indium oxybromide (Pmmn, orthorhombic) was studied in the Wannier-Mott model (on r²SCAN's masses and permittivity), where its Eb (Wannier-Mott) equals 0.220 eV and its a_exc (Wannier-Mott) equals 8.4 Å.